PBE+D3(BJ) predicts that Sᵢ⁰ in sulphotsumoite (Bi₃Te₂S) (supercell of 36 atoms) has a displacement d_max of the most displaced host atom of 0.657 Å.
DFT (PBEsol) gives the (110) surface plane of ordered NiGe₀.₅Si₀.₅ (Pmm2, no. 25) (t_film = 9.0 Å) an electron work function of 4.75 eV.
HSE06@PBE gives the (11-20) surface of MgZnSe2 (P3m1) (6.1 Å film) an IP of 6.61 eV.
DFT-LDA gives the (112̄0) surface plane of InGaAlAs₃ (P3m1, no. 156) (t_film = 6.2 Å) (remark: doubtful: it includes the strain energy of another functional's geometry) a surface energy σ of 0.81 J/m2.
DFT (PBEsol) predicts that the (010) surface of PdNiGe2 (P21/m) (5.2 Å film) has an electron work function of 4.51 eV.
DFT (PBEsol) gives Al₃AsSb₂ (P3m1, no. 156) an elastic constant C13 of 30.06 GPa, an elastic constant C33 of 121.3 GPa and an elastic constant C44 of 24.31 GPa.
Experimentally, ZrO2 (tetragonal, P42/nmc) has a mean surface energy of 0.9 J/m² (nanostructure, surface enthalpy, nanocrystalline samples, area from XRD crystallite size, oxide melt solution calorimetry). DFT (PBEsol) gives the (100) surface plane of tetragonal ZrO₂ (t_film = 8.9 Å) (remark: doubtful: it includes the strain energy of another functional's geometry) a surface energy σ of 1.57 J/m2.
r2SCAN meta-GGA gives Ga_Si (site 2 of 4) in ordered Sn₀.₂Si₀.₈C (R3m, no. 160) (sublattice concentration 1/12) (remark: doubtful) a cell spin magnetic moment of 0.264 Bohr magnetons and a maximum local spin moment of 0.043 Bohr magnetons.